[r2SCAN] BaPdSn3 in I4mm, No. 107, Ba 3d core level, reference: barium, in space group 229: binding energy below the Fermi energy = 780.13 eV, core-level binding energy shift = -0.37 eV, initial-state contribution to the core-level shift = -0.90 eV, final-state part of the XPS binding energy shift = 0.53 eV
[HSE06] Co2Al5 in P63/mmc, Co 2p3/2 core level: binding energy below the Fermi energy = 776.18 eV
[r2SCAN] Y5Ir3 in P4/ncc, No. 130, Ir 4f core level, reference: iridium, in space group 225: binding energy below the Fermi energy = 59.73 eV, core-level binding energy shift = -1.07 eV, initial-state contribution to the core-level shift = -1.40 eV, final-state part of the XPS binding energy shift = 0.33 eV
[r2SCAN] TiV3N4 in Pm-3m, V 2p core level, reference: vanadium, in space group 229: binding energy below the Fermi energy = 512.60 eV, core-level binding energy shift = 0.50 eV, initial-state contribution to the core-level shift = 0.95 eV, final-state part of the XPS binding energy shift = -0.45 eV